{"formula": "amorphous mixed oxide of indium, gallium and zinc in the atomic proportions 2:3:1", "case": "O atom (bonded to 3 Ga at 1.87 to 1.92 Å), quenched structure 8, no defects", "xc": "r2SCAN with semicore states", "remark": "such values missed their lab check; a learned potential made the glass", "C_Q(¹⁷O) [MHz]": 5.56}
{"formula": "amorphous Ga-Zn-O with Ga:Zn = 1:1", "case": "O atom (bonded to 2 Ga and 1 Zn; 2.35 Å from the defect) at interstitial H (charge -1; as a hydroxyl; nearest metals Ga at 2.4 Å, Ga at 2.6 Å, Zn at 2.7 Å, Ga at 2.8 Å and Ga at 2.8 Å)", "xc": "LAK on r2SCAN geometries", "remark": "such values missed their lab check; a learned potential made the glass; metals trap two of the electrons", "C_Q(¹⁷O) [MHz]": 4.10}
{"formula": "amorphous Ga₂O₃", "case": "O atom (bonded to 4 Ga; 2.59 Å from the defect) at an O vacancy (charge +2; the missing O was bonded to 3 Ga; nearest metals Ga at 1.9 Å, Ga at 1.9 Å, Ga at 2.0 Å, Ga at 3.1 Å and Ga at 3.2 Å)", "xc": "r²SCAN", "remark": "such values missed their lab check; a learned potential made the glass", "C_Q(¹⁷O) [MHz]": -3.85, "quadrupole asymmetry parameter η": 0.46}
{"formula": "amorphous In-Ga-O with In:Ga = 2:1", "case": "O atom (bonded to 1 In and 2 Ga; 3.83 Å from the defect) at an O vacancy (charge +2; the missing O was bonded to 3 In; nearest metals In at 1.8 Å, In at 2.1 Å, In at 2.5 Å, In at 3.3 Å and Ga at 3.3 Å)", "xc": "r²SCAN", "remark": "such values missed their lab check; a learned potential made the glass; includes a lasting rearrangement of the glass", "C_Q(¹⁷O) [MHz]": 3.05, "quadrupole asymmetry parameter η": 0.86}
{"formula": "amorphous In-Ga-O with In:Ga = 3:1", "case": "O atom (bonded to 4 In; to 3 In without the defect; 3.42 Å from the defect) at interstitial H (charge -1; as H on metal; nearest metals In at 1.9 Å, In at 1.9 Å, In at 2.4 Å, In at 3.1 Å and In at 3.2 Å)", "xc": "LAK on r2SCAN geometries", "remark": "such values missed their lab check; a learned potential made the glass; usually not the lowest form at this charge", "C_Q(¹⁷O) [MHz]": 3.24}
{"formula": "amorphous In-Zn-O with In:Zn = 1:1", "case": "O atom (bonded to 2 In and 2 Zn; 3.26 Å from the defect) at an O vacancy (charge +2; the missing O was bonded to 4 In; nearest metals In at 1.7 Å, In at 2.5 Å, In at 2.7 Å, In at 2.7 Å and Zn at 3.5 Å)", "xc": "LAK on r2SCAN geometries", "remark": "such values missed their lab check; a learned potential made the glass; the structure isn't a minimum in HSE06", "C_Q(¹⁷O) [MHz]": 2.21}
{"formula": "amorphous In-Ga oxide (In:Ga = 1:2)", "case": "O atom (bonded to 3 Ga; 3.34 Å from the defect) at an O vacancy (charge +2; the missing O was bonded to 3 Ga; nearest metals Ga at 1.9 Å, Ga at 2.2 Å, Ga at 2.6 Å, In at 2.8 Å and Ga at 3.1 Å)", "xc": "LAK on r2SCAN geometries", "remark": "such values missed their lab check; a learned potential made the glass; includes a lasting rearrangement of the glass", "C_Q(¹⁷O) [MHz]": 5.02}
{"formula": "amorphous Ga-Zn-O with Ga:Zn = 2:1", "case": "O atom (bonded to 3 Ga; 3.19 Å from the defect) at an O vacancy holding one H (charge +1; as H on metal; the missing O was bonded to 2 Ga and 1 Zn; nearest metals Ga at 1.7 Å, Zn at 1.8 Å, Ga at 3.0 Å, Zn at 3.3 Å and Ga at 3.5 Å)", "xc": "HSE06 on r2SCAN geometries", "remark": "such values missed their lab check; a learned potential made the glass", "C_Q(¹⁷O) [MHz]": 5.35}
{"formula": "amorphous Ga-Zn-O with Ga:Zn = 5:1", "case": "O atom (bonded to 3 Ga; 3.73 Å from the defect) at interstitial H (charge -1; as a hydroxyl; nearest metals Zn at 2.3 Å, Ga at 2.3 Å, Ga at 2.4 Å, Ga at 2.7 Å and Ga at 3.0 Å)", "xc": "r²SCAN", "remark": "such values missed their lab check; a learned potential made the glass; metals trap two of the electrons; includes a lasting rearrangement of the glass", "C_Q(¹⁷O) [MHz]": 5.32, "quadrupole asymmetry parameter η": 0.55}
{"formula": "amorphous mixed oxide of indium, gallium and zinc in the atomic proportions 1:4:1", "case": "O atom (bonded to 2 Ga at 1.83 to 1.88 Å), quenched structure 7, no defects", "xc": "LAK on r2SCAN geometries", "remark": "such values missed their lab check; a learned potential made the glass", "C_Q(¹⁷O) [MHz]": 6.01}
{"formula": "amorphous In-Zn-O with In:Zn = 1:5", "case": "O atom (neighbours Zn at 1.91 Å (which has 4 O), Zn at 1.96 Å (3 O), Zn at 2.03 Å (4 O), In at 2.16 Å (5 O); 2.51 Å from the defect) at an O vacancy (charge 0; the missing O was bonded to 1 In and 3 Zn; nearest metals Zn at 1.7 Å, Zn at 1.7 Å, Zn at 1.7 Å, In at 2.5 Å and In at 3.4 Å)", "xc": "LAK on r2SCAN geometries", "remark": "such values missed their lab check; a learned potential made the glass", "C_Q(¹⁷O) [MHz]": 1.93, "quadrupole asymmetry parameter η": 0.82}
{"formula": "amorphous In-Zn-O with In:Zn = 2:1", "case": "O atom (bonded to 3 In and 1 Zn at 1.98 to 2.52 Å), quenched structure 8, no defects", "xc": "r2SCAN with semicore states", "remark": "such values missed their lab check; a learned potential made the glass", "C_Q(¹⁷O) [MHz]": -2.94}